DFT-PBEsol predicts that HgS6Te2Zn7 in P3m1 (+1% isotropic strain within the (0001) plane) has a cell volume per atom of 22.3 Å³/atom.

DFT (r2SCAN) predicts that In2GaAsPSb in Cm (+2.25% shear strain between [100] and [010]) has a strain energy of 1.100 meV atom⁻¹ and a tangential stress of 0.569 GPa.